Simulation summary

crystal, symmetry, case, functional, remark, theoretical widest gap near the Fermi level [eV], theoretical gap between filled and empty levels [eV], net spin moment of the cell [μB], largest spin moment on one atom [μB]
Mg₂C₃ (magnesium carbide), C2/m, "point defect Ag(Mg), substitution level 1/24", HISS, doubtful: the cell isn't fully relaxed, 1.563, 0.554, 1, 0.116
KH₂N, P2₁2₁2, "neutral point defect v(N), 32-atom simulation cell", ωB97X, "doubtful: the moment doesn't fit the electron count, so bands are partly filled on this k-mesh", 3.756, 0.000, 0.750, 0.028